First-principles data

monoclinic Cu₃AuIn₅Sn₃ (Cm, no. 8) by r²SCAN -> heat of formation -0.08 eV atom⁻¹